Cs2CdI2Cl2 (I4/mmm)
functional: r²SCAN+rVV10
5p-projected electron count per Cs site in the occupied bands: 6.0
occupied Cs 5p band center relative to the valence band maximum: -6.55 eV
4d-projected electron count per Cd site in the occupied bands: 10
occupied Cd 4d band center relative to the valence band maximum: -7.20 eV
5p-projected electron count per I site in the occupied bands: 5.6
occupied I 5p band center relative to the valence band maximum: -0.47 eV

LaPt5Ge2 (Immm)
functional: DFT (r2SCAN)
4s-projected electron count per Ge site in the occupied bands: 1.4
mean energy of the filled germanium 4s states measured from the Fermi level: -10.00 eV
4p-projected electron count per Ge site in the occupied bands: 2.8
mean energy of the filled germanium 4p states measured from the Fermi level: -4.87 eV

AuCdRbS2 (No. 54)
functional: r²SCAN+rVV10
3p-projected electron count per S site in the occupied bands: 5.1
occupied S 3p band center relative to the valence band maximum: -2.39 eV

Tl6SeBr2Cl2 (No. 12)
functional: r²SCAN+rVV10
6s-projected electron count per Tl site in the occupied bands: 1.8
occupied Tl 6s band center relative to the valence band maximum: -4.51 eV
6p-projected electron count per Tl site in the occupied bands: 1.0
4p-projected electron count per Se site in the occupied bands: 4.5
occupied Se 4p band center relative to the valence band maximum: -1.58 eV
4p-projected electron count per Br site in the occupied bands: 5.3

Hf2ZrMn (P4/mmm)
functional: DFT (r2SCAN)
5d-projected electron count per Hf site in the occupied bands: 3.1
mean energy of the filled hafnium 5d states measured from the Fermi level: -1.61 eV
4d-projected electron count per Zr site in the occupied bands: 3.1
mean energy of the filled zirconium 4d states measured from the Fermi level: -1.40 eV
3d-projected electron count per Mn site in the occupied bands: 5.6
mean energy of the filled manganese 3d states measured from the Fermi level: -2.65 eV

C10H22Cl4Cu2N2 (No. 14)
functional: r²SCAN+rVV10
2p-projected electron count per C site in the occupied bands: 2.8
occupied C 2p band center relative to the valence band maximum: -6.28 eV
3p-projected electron count per Cl site in the occupied bands: 5.6
occupied Cl 3p band center relative to the valence band maximum: -3.87 eV

MoHfGe (No. 62)
functional: DFT (r2SCAN)
4p-projected electron count per Ge site in the occupied bands: 3.0
mean energy of the filled germanium 4p states measured from the Fermi level: -3.90 eV

YMnCo3B (P6/mmm)
functional: DFT (r2SCAN)
2p-projected electron count per B site in the occupied bands: 2.8
mean energy of the filled boron 2p states measured from the Fermi level: -4.07 eV

LiMn3H6Se8O24 (No. 148)
functional: r²SCAN+U
2p-projected electron count per O site in the occupied bands: 4.9
occupied O 2p band center relative to the valence band maximum: -3.35 eV

InZnGd (No. 194)
functional: DFT (r2SCAN)
5d-projected electron count per Gd site in the occupied bands: 2.4
mean energy of the filled gadolinium 5d states measured from the Fermi level: -2.12 eV
4f-projected electron count per Gd site in the occupied bands: 7.0
mean energy of the filled gadolinium 4f states measured from the Fermi level: -5.65 eV
3d-projected electron count per Zn site in the occupied bands: 9.9
mean energy of the filled zinc 3d states measured from the Fermi level: -7.45 eV

C19H11Br2NO (P-1)
functional: r²SCAN+rVV10
2p-projected electron count per N site in the occupied bands: 3.3
occupied N 2p band center relative to the valence band maximum: -6.18 eV
4p-projected electron count per Br site in the occupied bands: 5.0
occupied Br 4p band center relative to the valence band maximum: -2.56 eV

Rb4Bi2O5 (Cm)
functional: DFT (r2SCAN)
4p-projected electron count per Rb site in the occupied bands: 6.0
occupied Rb 4p band center relative to the valence band maximum: -9.86 eV
6s-projected electron count per Bi site in the occupied bands: 1.4
occupied Bi 6s band center relative to the valence band maximum: -8.17 eV
6p-projected electron count per Bi site in the occupied bands: 1.8
occupied Bi 6p band center relative to the valence band maximum: -2.45 eV